| crystal | case | theory | remark | C 1s core-level shift (CLS) referenced to C coordinated by 3 H and Al in the free AlMe2Cl molecule [eV] | initial-state part of the C 1s shift (relative to C bonded to 3 H and Al in gaseous AlMe2Cl) [eV] | final-state (screening) part of the C 1s shift (relative to C bonded to 3 H and Al in gaseous AlMe2Cl) [eV] |
|---|---|---|---|---|---|---|
| α-cristobalite SiO<sub>2</sub>(101) slab terminated by 2.4 Me3SiO and 2.4 OH groups per nm² of surface | C atom (bonded to 3 H and Al; one of 2 alike) of intact adsorbed AlMe2Cl, θ = 0.61 nm⁻² | r²SCAN ΔSCF on r²SCAN+rVV10 geometries | not checked against measurements; one of several forms of this termination | -1.87 | -1.00 | -0.87 |